DFT results

cobaltkieserite (CoSO$_{4}$·H$_{2}$O); r2SCAN+U shifted to the HSE06 gap; refractive index at 589 nm (at 48° from c): 1.63; refractive index at 589 nm (along b): 1.66; refractive index at 589 nm (at 22° from a): 1.70; vs observed: refractive index = 1.639
tetragonal Ba$_{2}$GdNbO$_{6}$ (barium gadolinium niobate) [I4/m]; DFT-r2SCAN; mean electron mass: 0.74 m_e